Simulation summary

* VW2MoSi8 in Pmmm: DFT-r2SCAN ρ_calc 7.756 g/cc, ⟨dNN⟩ 2.568 Å, unit-cell parameter a 3.188 Å, lattice constant b 6.364 Å, c 7.800 Å, ⟨dNN⟩ (V site, 10-fold coordination) 2.564 Å
* RuAuZn₂ in No. 225: DFT-r2SCAN volume 14.2 Å³/atom
* VMoSiGe in No. 25: DFT-PBEsol enthalpy of formation -0.23 eV/atom
* BaSrPb₄Te₆ in No. 12: DFT-HSE06 computed smallest direct gap 1.829 eV
* Si₂N₂O (disilicon dinitride oxide) in No. 36, +1.6% equibiaxial strain in (100): DFT-r2SCAN (remark: without LO-TO splitting) highest-frequency Γ mode without LO–TO splitting 1088 1/cm
* ZrAu₄ in No. 87: DFT-HSE06 DOS within ~0.2 eV of EF 0.266 states/eV per atom
* C in Fd-3m, -1% uniaxial strain along [110]: DFT-r2SCAN E(ε) − E(0) 2.253 meV/atom, uniaxial tensile stress (negative in compression) -12.28 GPa
* B₆As₃PSb₂ in No. 1: DFT-PBEsol (remark: doubtful) relative permittivity εr (electronic contribution, averaged over directions) 10.57, direction-averaged n(0) 3.251
* SrHOI in P63mc, at 1.5 GPa: r²SCANh computed band-gap energy 4.87 eV
* Ta₂MoIr in No. 225, at the lattice parameters of Ta₂NbIr: DFT-PBEsol lowest zone-center optical phonon frequency (negative if imaginary) 126.6 1/cm
* Sr₂SSe in No. 123: PET-OMat-S+D3(BJ) (machine-learned potential) average κL at 300 K 8.989 W/(m K), in-plane (⊥ c) lattice thermal conductivity at 300 K 9.303 W/(m K), lattice contribution to the c-axis thermal conductivity at 300 K 8.360 W/(m K), isotropic average of the lattice thermal conductivity tensor at 300 K in the absence of isotopic disorder 9.191 W/(m K)
* SrCo₂In₂ in No. 139: DFT-HSE06 (remark: doubtful: the cell is unstable against strain in DFT) B0 66 GPa
* SrLa₂Ag in No. 99: DFT-PBEsol (remark: doubtful) average Fermi velocity 2.474 10⁵ m/s
* ZrCuIn in No. 186, at the lattice parameters of ZrAuIn: DFT-HSE06 computed band-gap energy 0.00 eV
* SrCaCuGa in No. 160: SevenNet-l3i5 (machine-learned potential) lowest zone-center optical phonon frequency (negative if imaginary) 79.86 1/cm
* ZnGaAlS2O2 in C2, +2% biaxial strain in the (001) plane: DFT-HSE06 unit-cell parameter a 6.903 Å, lattice constant b 9.488 Å, c 4.888 Å, ρ_calc 3.584 g/cc, ⟨dNN⟩ 1.980 Å, shortest Al–neighbor distance in the first coordination shell 1.784 Å
* CaNi₂Al in No. 166: DFT-PBEsol directionally averaged resistivity–mean free path product 10.25 10⁻¹⁶ Ω m², ρλ perpendicular to the c-axis 7.788 10⁻¹⁶ Ω m², bulk resistivity × MFP, c direction 27.85 10⁻¹⁶ Ω m², Poisson's ratio from the Hill-averaged bulk and shear moduli 0.283, polycrystalline longitudinal sound velocity 5.222 km s⁻¹, transverse acoustic velocity vT in polycrystalline form 2.870 km s⁻¹
* Pb₂MgSnSe₄ in No. 10, +2.25% axial strain in the [010] direction: DFT (LDA) E(ε) − E(0) 2.367 meV/atom, uniaxial tensile stress (negative in compression) 1.249 GPa
* TiCo₄Ge₃ in No. 139: DFT-PBEsol lowest zone-center optical phonon frequency (negative if imaginary) 109.8 1/cm
* Mg₄ZnO₅ in No. 139, +2.4% equibiaxial strain in (001): DFT-PBEsol lowest zone-center optical phonon frequency (negative if imaginary) 127.0 1/cm, average κL at 300 K 13.19 W/(m K), in-plane (⊥ c) lattice thermal conductivity at 300 K 13.66 W/(m K), isotropic average of the lattice thermal conductivity tensor at 300 K in the absence of isotopic disorder 13.50 W/(m K)
* AuCu₂VSe₄ in No. 111, at the lattice parameters of AgCu₂VSe₄: DFT-HSE06 computed smallest direct gap 1.801 eV
* Fr₂AsOClF₄ in No. 107: r²SCAN+D3(BJ) relative permittivity εr (electronic contribution, averaged over directions) 2.293, direction-averaged n(0) 1.514, linear birefringence (e-ray index minus o-ray index) 0.021
* TaFe₂In in No. 225: DFT-PBEsol enthalpy of formation -0.07 eV/atom
* SnGe₆Si in No. 156: PET-OMat-S (machine-learned potential) enthalpy of formation 0.05 eV/atom
* TaMo₂N in No. 12, at the lattice parameters of TaV₂N: DFT-r2SCAN ⟨dNN⟩ 2.023 Å, ⟨dNN⟩ (Mo site, 2-fold coordination) 2.032 Å
* YAu₂Sn in No. 139: DFT-PBEsol volume 20.8 Å³/atom
* LaYSe3 in Fdd2: DFT-r2SCAN hole effective mass mh* harmonically averaged over directions 0.717 m₀, highest Γ-point phonon frequency of the simulation cell 218.0 1/cm, energy relative to the composition-weighted average of La₂Se₃ and Y₂Se₃ in their Fddd forms 19.49 meV/atom
* AlBN₂ in No. 8, +1% equibiaxial strain in (100): r²SCAN+rVV10 unit-cell parameter a 5.622 Å, lattice constant b 2.737 Å, c 4.861 Å, ρ_calc 3.022 g/cc, ⟨dNN⟩ 1.592 Å, shortest B–neighbor distance in the first coordination shell 1.500 Å
* L12 Pd₃Ag: rev-vdW-DF2 volume 15.6 Å³/atom
* SnSi₃ in No. 115, +3% [100] uniaxial strain, lateral dimensions fixed: DFT-r2SCAN ⟨dNN⟩ 2.458 Å, shortest Si–neighbor distance in the first coordination shell 2.408 Å, longest Si bond length in the first coordination shell 2.594 Å
* Rb₅AuO₂Te in No. 123: DFT-PBEsol lowest zone-center optical phonon frequency (negative if imaginary) 44.40 1/cm, relative permittivity εr (electronic contribution, averaged over directions) 3.483, average κL at 300 K 0.830 W/(m K), in-plane (⊥ c) lattice thermal conductivity at 300 K 0.803 W/(m K), lattice contribution to the c-axis thermal conductivity at 300 K 0.885 W/(m K), isotropic average of the lattice thermal conductivity tensor at 300 K in the absence of isotopic disorder 0.833 W/(m K)
* La₂Zr₂O₅Se₂ in No. 139, under 6 GPa pressure: DFT-r2SCAN lowest zone-center optical phonon frequency (negative if imaginary) 49.76 1/cm